DFT results

When the (001) surface of Be<sub>11</sub>CrSe<sub>12</sub> [Fdd2, no. 43] is calculated with DFT (r2SCAN) (remark: perhaps lowered by a distortion), the surface energy is 0.09 J/m2.